{"compound": "Fe2Na8O7", "space_group": "P2_1/c, No. 14", "method": "r²SCAN+U", "effective mass of electrons [m₀]": 0.56}
{"compound": "C8H10K4O13", "space_group": "C2, No. 5", "method": "r²SCAN+rVV10", "effective mass of electrons [m₀]": 9.80}
{"compound": "CuCs2Sb", "space_group": "Cmcm, No. 63", "method": "r²SCAN+rVV10", "effective mass of electrons [m₀]": 0.52}
{"compound": "BaEuI2Br2", "space_group": "P2/c", "method": "r²SCAN+rVV10", "effective mass of electrons [m₀]": 1.00}
{"compound": "C12H14N2O2", "space_group": "P-1, No. 2", "method": "r²SCAN+rVV10", "effective mass of electrons [m₀]": 13.00}
{"compound": "CuGdCaS3", "space_group": "Cmcm, No. 63", "method": "r2SCAN meta-GGA", "effective mass of electrons [m₀]": 0.80}
{"compound": "TaMnTl6S8", "space_group": "P-43m, No. 215", "method": "r²SCAN+rVV10", "effective mass of electrons [m₀]": 0.57}
{"compound": "IrPtSr2O6", "space_group": "C2/m, No. 12", "method": "r2SCAN meta-GGA", "effective mass of electrons [m₀]": 7.40}